{"formula": "monoclinic ordered Hf0.625Ti0.375N", "sg": "C2/m, #12", "case": "strained +1.8% in shear between [010] and [001]", "xc": "AM05", "DOS within ~0.4 eV of EF [states/eV per atom]": 0.354}
{"formula": "hexagonal TiMoN2", "sg": "P-6, #174", "xc": "optB88-vdW", "DOS within ~0.4 eV of EF [states/eV per atom]": 0.187}